| formula | space group | system | theory | remark | defect formation energy [eV] |
|---|---|---|---|---|---|
| Sr5Sn2As6 | Pbam | neutral Sn vacancy, Sn-rich | r2SCAN+rVV10 | ends as As on Sn's site beside a vacancy of As | 2.05 |
| Ca3In2Si3O12 | Ia-3d | neutral Ca vacancy, Ca-rich | r2SCAN | - | 10.70 |
| orthorhombic TiAl2 | Cmmm | neutral missing Al atom (VAl), Wyckoff position 2a at (0, 0, 0), Al-rich limit | r2SCAN | - | 2.04 |
| CoPt5 | Cmmm | neutral Co vacancy, Co-rich | r2SCAN | - | 1.14 |
| orthorhombic Y2Ir3Ge5 | Ibam | neutral missing Ge atom (VGe), Wyckoff site 8g, x = 0, y = 0.22, z = 0.25, germanium-rich environment | r2SCAN | - | 1.60 |
| Ni5O4(AsO4)2 | C2 | neutral Ni vacancy, site 2a at 0 0.66 0, Ni-rich | r2SCAN+U | - | 3.19 |
| cubic LaTi2Al20 | Fd-3m | neutral missing Ti atom (VTi), titanium-rich environment | r2SCAN | - | 2.81 |
| monoclinic ZnAs2 | - | neutral missing Zn atom (VZn), in the zinc-rich limit, 4e position at fractional coordinates 0.08, 0.25, 0.39 | r2SCAN | - | 1.95 |